compound	space group	system	functional	result
monoclinic Mo$_{2}$HfTaC$_{2}$N$_{2}$	C2/m	-	DFT (PBEsol)	average DOS within approximately ±0.4 eV of the Fermi level 0.443 states/eV per atom; highest phonon frequency at q = 0 for the cell used in the calculation 674.9 cm^-1
Pt3In7	Im-3m	Li substituting for In (4-fold site), 1 in 28	DFT (PBEsol)	average DOS within approximately ±0.4 eV of the Fermi level 0.274 states/eV per atom
tetragonal Pt$_{2}$CuAl	P4/mmm	Al-site Zn (Zn$_{Al}$), 1 out of 8	vdW-DF2	average DOS within approximately ±0.4 eV of the Fermi level 0.231 states/eV per atom
Ti2In5	P4/mbm	Zr substituting for Ti, 12.5% Zr	DFT (PBEsol)	average DOS within approximately ±0.4 eV of the Fermi level 0.658 states/eV per atom
trigonal TaWSSe$_{3}$	P-3m1	Se-site I (I$_{Se}$) (site 2 of 3), 1 out of 18	optB86b-vdW	average DOS within approximately ±0.4 eV of the Fermi level 0.332 states/eV per atom
AsP	P21/m	Mg substituting for As, 1 in 16	rVV10	average DOS within approximately ±0.4 eV of the Fermi level 0.197 states/eV per atom
tetragonal ScPd$_{14}$Ag	P4/mmm	neutral antisite Sc on the Pd sublattice (Sc$_{Pd}$) (site 3 of 5), 32-atom simulation cell	r2SCAN meta-GGA	average DOS within approximately ±0.4 eV of the Fermi level 0.972 states/eV per atom
Ru3IrS8	R-3	-	DFT (PBEsol)	average DOS within approximately ±0.4 eV of the Fermi level 0.331 states/eV per atom; isotropic shear modulus μ (Hill approximation) 131.9 GPa; aggregate Young's modulus Y (VRH) 322.9 GPa; highest phonon frequency at q = 0 for the cell used in the calculation 440.6 cm^-1; IrS$_{2}$–RuS$_{2}$ mixing energy (Pa-3 endmembers as reference) -9.334 meV atom⁻¹; Poisson's ratio (Hill) 0.224